Calculated properties

Ca5Cu2O4Cl6 (space group I4/mmm) by r2SCAN+rVV10 -> maximum local moment m_max 0.50 Bohr magnetons, saturation magnetisation μ_0M_s 0.00 T, ferromagnetic stabilization energy relative to the lowest competing magnetic order -82 meV per magnetic atom
BaGa2GeTe6 (space group P1) by DFT-r2SCAN -> ΔE_f -0.65 eV per atom
PtOsHfSi (space group C2/m) by DFT-r2SCAN -> volume 15.6 Å³ per atom
MnMgH3 (space group Pm-3m) by DFT-r2SCAN -> crystal density 3.82 g/cm^3, decomposition energy ΔE_d (compound minus competing phases) 153 meV per atom, cohesive energy per atom 2.46 eV per atom
PbMgTe2O6 (space group R-3) by DFT-HSE06 -> computed minimum direct band gap 3.16 eV
CuZn2GaS4 (space group I-42m) by r2SCAN+rVV10 -> ΔE_f -0.84 eV per atom
SnCs2Se3 (space group C2/m) by DFT-r2SCAN -> crystal density 4.17 g/cm^3, decomposition energy ΔE_d (compound minus competing phases) -42 meV per atom, cohesive energy per atom 3.15 eV per atom
GaCuNiLi (space group F-43m) by the RPA on formation and cohesion (on PBEsol's orbitals) -> formation energy E_f at the RPA level -0.24 eV per atom
PtAu3Sn6 (space group P3m1) by DFT-r2SCAN -> crystal density 10.54 g/cm^3, cohesive energy per atom 3.74 eV per atom, density of states at the Fermi level 0.333 per eV per atom
cubic perovskite MnCsF3 by r2SCAN+U fit to orders -> magnon bandwidth W from a fit to the energies of magnetic configurations 8 meV, paramagnetic Curie temperature θ_p by total-energy mapping of magnetic orders -88 K, spin-wave velocity (total-energy mapping) 3.1 km/s, MFA antiferromagnetic transition temperature T_N by energy-mapping analysis 79 K; vs lab value: MnCsF3 (P63/mmc): Curie-Weiss temperature -91 K
RhLaH6 (space group F-43m) by DFT-HSE06 -> computed energy gap 3.96 eV
EuMg2Si2 (space group P4/mmm) by DFT-r2SCAN -> maximum local moment m_max 6.77 Bohr magnetons, saturation magnetisation μ_0M_s 0.00 T, spin polarization ratio at the Fermi energy (absolute value) 0.0 %, ferromagnetic stabilization energy relative to the lowest competing magnetic order -4 meV per magnetic atom
Al2Mg2Ca (space group I4/mmm) by DFT-r2SCAN -> ΔE_f 0.01 eV per atom
ZrS3 (space group P21/m) by DD-r2SCANH with spin-orbit coupling -> computed energy gap 2.37 eV; vs lab value: optical gap 2.17 eV (monoclinic, single crystal, optical transmission)
OsSi4As3P (space group P1) by DFT-r2SCAN -> cohesive energy per atom 4.55 eV per atom
Ba3CuIrO6 (space group C2/c) by DFT-r2SCAN -> crystal density 7.35 g/cm^3, decomposition energy ΔE_d (compound minus competing phases) 0 meV per atom, cohesive energy per atom 5.16 eV per atom
Al8Cr4Y (space group I4/mmm) by DFT-PBE -> ΔE_f -0.23 eV per atom
ZrMgN2 (space group I41/amd) by DFT-r2SCAN -> ΔE_f -1.61 eV per atom
Ga8Au3Y3 (space group Immm) by DFT-r2SCAN -> volume 18.7 Å³ per atom
MgCu2O4 (space group Imma) by DFT-r2SCAN -> total magnetic moment per atom 0.54 Bohr magnetons per atom
NbBi2Br2 (space group I4/mmm) by DFT-PBE -> ΔE_f -0.39 eV per atom
LiClO4·3H2O (space group P63mc) by r2SCAN+rVV10 -> computed energy gap 6.35 eV
Ga2AgNaO4 (space group I-4) by DFT-HSE06 -> computed energy gap 2.46 eV
SiBrCl2 (space group C2/m) by r2SCAN+D4 -> ΔE_f -1.19 eV per atom